DFT results

HSE06+D3(BJ) gives TiTe₃ (space group P2₁/m, monoclinic) (+3% strain applied along the [100] axis) a theoretical band-gap energy of 0.00 eV.
DFT-HSE06 gives PtSi4 (space group Ccce) (at 2.5 GPa) a theoretical band-gap energy of 0.00 eV.
DFT-HSE06 predicts that BaHfAs₂O₈ (space group C2/m, monoclinic) has a theoretical band-gap energy of 6.06 eV.
Experiment gives Sc2O3 (Ia-3) a band gap of 6.0 eV (approximate). GW (G₀W₀@r2SCAN) predicts that Sc2O3 (space group Pbca) has a theoretical band-gap energy of 6.24 eV.
vdW-DF-C09 predicts that Mg₄Sc₅Ni (space group P4/mmm, tetragonal) (uniaxial strain ∥ [001]: +2%, transverse dimensions constant) has a theoretical band-gap energy of 0.00 eV.
Experiment gives In2Ge2O7 (C2/m) at ambient pressure a band gap of 4.43 eV. DFT-HSE06 gives In₂Ge₂O₇ (space group C2/m, monoclinic) (pressure: 9 GPa) a theoretical band-gap energy of 4.27 eV.
DFT (LDA) gives Ru₈Si (space group I4/mmm, tetragonal) (+2.4% strain applied along the [110] axis) a theoretical band-gap energy of 0.00 eV.
DFT-HSE06 predicts that Pt₅AgSe (space group P4/mmm, tetragonal) has a theoretical band-gap energy of 0.00 eV.
DSH gives C₄H₆S₄ (space group P2₁/c, monoclinic) a theoretical band-gap energy of 2.78 eV.
As measured, FePd3 (Pm-3m) has a band gap of 0 eV (a metal, no gap). DFT-HSE06 gives L12 FePd₃ (FM state) a theoretical band-gap energy of 0.00 eV.
DFT-r2SCAN predicts that Cu3Au-type CrPt₃ (+3% isotropic strain within the (110) plane) has a theoretical band-gap energy of 0.00 eV.
DFT-HSE06 predicts that Sr3MoO6 (space group P21/c) (+1% biaxial strain in the (100) plane) has a theoretical band-gap energy of 3.66 eV.
rev-vdW-DF2 gives Pb8SiC7 (space group P3m1) (at 2 GPa) a theoretical band-gap energy of 0.00 eV.
r2SCAN+rVV10 predicts that SnMoS₂Se₂ (space group Pm, monoclinic) (pressure: 2 GPa) has a theoretical band-gap energy of 0.00 eV.
DFT-HSE06 predicts that ZrPd₇ (space group Fm3̄m, cubic) (pressure: 3 GPa) has a theoretical band-gap energy of 0.00 eV.
revM11 gives PbCd₂STe₂ (space group Imm2, orthorhombic) a theoretical band-gap energy of 5.84 eV.
B1WC predicts that SrAg₂Se₂ (space group C2/c, monoclinic) has a theoretical band-gap energy of 1.54 eV.
DFT-r2SCAN gives KO2I (space group C2/c) a theoretical band-gap energy of 1.52 eV.
DFT-PBEsol predicts that Sc₂InAuSe₄ (space group P2/m, monoclinic) has a theoretical band-gap energy of 0.00 eV.
rVV10 gives C₃H₆MoN₂O₆ (space group P2₁/m, monoclinic) (pressure: 4.5 GPa) a theoretical band-gap energy of 2.26 eV.
vdW-DF3-opt1 gives Zr₂PtS₆ (space group P3̄1m, trigonal) (+2% biaxial strain in (0001), no Poisson relaxation) a theoretical band-gap energy of 1.10 eV.
MS0 gives Ga₄NAs₃ (space group Cm, monoclinic) (strained +1.5% in shear between [010] and [100]) a theoretical band-gap energy of 0.00 eV.
DFT-HSE06 predicts that NiPdAuZn3 (space group I4/mmm) (+0.75% biaxial strain in the (110) plane) has a theoretical band-gap energy of 0.00 eV.
DFT-r2SCAN predicts that B2 CoSi (-4.5% isotropic strain within the (001) plane) has a theoretical band-gap energy of 0.00 eV.
DFT-HSE06 predicts that ScBiO4 (space group Cmmm) has a theoretical band-gap energy of 1.93 eV.
DFT-PBEsol gives Mo₂WN (space group P6₃/mmc, hexagonal) a theoretical band-gap energy of 0.00 eV.
DFT-PBEsol predicts that Fe₅Pt₄Ni (space group Pmmm, orthorhombic) (+3.6% isotropic strain within the (001) plane) has a theoretical band-gap energy of 0.00 eV.
DFT-PBEsol predicts that CuSnSb₂ (space group I4̄2d, tetragonal) (-1.5% isotropic strain within the (001) plane) has a theoretical band-gap energy of 0.00 eV.
When KTaO3 (Pm-3m) is measured, the band gap is 3.6 eV (n-type). DFT-PBEsol predicts that perovskite KTaO₃ (-1% isotropic strain within the (110) plane) has a theoretical band-gap energy of 2.08 eV.
revPBE0 predicts that Ca₂LaScCu₂Se₆ (space group Pm, monoclinic) has a theoretical band-gap energy of 2.10 eV.
DFT-HSE06 predicts that CsIBr6 (space group P-1) (started as P1) (remark: doubtful: it relaxed to a cell whose proportions differ from the given one's by over 8%) has a theoretical band-gap energy of 3.02 eV.
optB88-vdW predicts that CdZnSnO₄ (space group Pmma, orthorhombic) (-1% strain applied along the [001] axis) has a theoretical band-gap energy of 0.50 eV.